Simulation summary

Crystal & Case & Method & Remark & Harmonic wavenumber [cm-1] \\
\hline
α-cristobalite SiO$_{2}$(101) slab bearing 4.9 single silanols (≡Si-OH) per square nanometer of surface & band of the Si-O stretch of OH bonded to Si (mixed with the bend of OH bonded to Si; the lower in wavenumber of 2 such; one mode per cell) at the reacting site after the step O-H* + MoCl5 → O-MoCl4* + HCl, 1.6 nm² supercell & rev-vdW-DF2 & such values missed their lab check in r2SCAN+rVV10; the product may have lower forms & 892 \\